Simulation summary

compound	system	theory	remark	result
H solute at the Σ3 (112)[1-10] STGB in fcc Ir	preferred segregation site, areal solute density 1/0.72 nm⁻²	DFT-r2SCAN	-	closest H-Ir separation at the solute atom 1.76 Å; Bader partial charge of the H impurity atom -0.08 e; atomic volume of the H solute (Voronoi) 10.2 Å3
H segregated to the coincidence interface between Ir(111) and TiN(001)	optimal segregation site, A = 1.02 nm² per solute, coincidence lattice of 16:11 surface meshes, azimuthal rotation 4.3°, TiN strained by 3.6% and 0.3%	DFT-r2SCAN	an idealized interface, with no sites tried inside the TiN	closest H-Ir separation at the solute atom 1.79 Å; closest H-N separation at the solute atom 1.97 Å; Bader partial charge of the H impurity atom -0.10 e; atomic volume of the H solute (Voronoi) 8.7 Å3